DFT results

CoPb in Pm-3m, on the lattice of CoSn
functional: WC
theoretical band gap: 0.00 eV

cubic potassium hexabromostannate, on the lattice of K2SeBr6
functional: PBEsol+D3
theoretical band gap: 0.97 eV

Pd₈In₃Bi in P-6m2
functional: GGA-PBEsol
theoretical band gap: 0.00 eV

Li₂TaNbO₆ in P4/m
functional: HSE
theoretical band gap: 3.34 eV

CaSc₂Ge₂ in P4mm, on the lattice of CaSc2Si2
functional: r²SCAN
theoretical band gap: 0.35 eV

InSb (indium antimonide) in Fm-3m, on the lattice of InAs
functional: r2SCAN+SOC
theoretical band gap: 0.00 eV
measured: unstrained InSb (cubic, F-43m): band gap 0.18 eV (300 K)

AlNbO4 in Cmmm
functional: GW (G0W0 from PBE)
theoretical band gap: 3.03 eV

zinc-blende gallium nitride in F-43m
functional: GW (G0W0 from PBE)
theoretical band gap: 2.34 eV
measured: band gap 3.3 eV (zincblende, 0 K)

zinc-blende tin carbide
functional: GGA-PBEsol
theoretical band gap: 0.78 eV

CdAs₂ (cadmium diarsenide) in I4₁22, +2% biaxial strain in the (001) plane, other dimensions held
functional: B3LYP
theoretical band gap: 1.01 eV
measured: unstrained CdAs2 (tetragonal, I4122): band gap 1.0 eV

Pb₅HgTe₆ in P-6m2
functional: GGA-PBEsol
theoretical band gap: 0.00 eV

GeBrI in P3m1, on the lattice of SnBrI
functional: optB88-vdW
theoretical band gap: 1.87 eV

AuSbTe₂ in R3m, -3% biaxial strain in the (11-20) plane
functional: GGA-PBE
theoretical band gap: 0.00 eV

HfSnS₄ in P-3m1, +1.6% uniaxial strain along [11-20]
functional: HSE06@PBE
theoretical band gap: 1.88 eV

Ga2Ge2Te5 in P-3m1, on the lattice of Sc2Ge2Te5
functional: rVV10
theoretical band gap: 0.00 eV

Ga₃Al₃AsSb₅ in P3m1
functional: rSCAN
theoretical band gap: 0.00 eV

AgBiO2 in P4mm
functional: HSE
theoretical band gap: 0.85 eV

WMo₃Ir₂Pt₂ in Pmm2
functional: GGA-PBE
theoretical band gap: 0.00 eV

Hf₂SnGeO₈ in Cmmm, +1% biaxial strain in the (001) plane
functional: HSE06@PBE
theoretical band gap: 3.74 eV

Li₉Ge₄ in P6₃/mmc
functional: revTPSS
theoretical band gap: 0.00 eV

GeSi3O8 in C2/m, -3% biaxial strain in the (100) plane
functional: PBE0@PBE
theoretical band gap: 7.04 eV

zinc-blende magnesium selenide
functional: GGA-PBE
theoretical band gap: 2.54 eV
measured: band gap 4.05 eV (zinc blende, 300 K)

PbSnAs₂ in R3m, -0.8% biaxial strain in the (0001) plane
functional: HSE06@PBE
remark: doubtful: the step to a band edge, which was taken from another method's bands, may not hold here
theoretical band gap: 0.65 eV

6H-SiC in P63mc
functional: PBE0
theoretical band gap: 3.66 eV
measured: band gap 2.86 eV (6H, 300 K)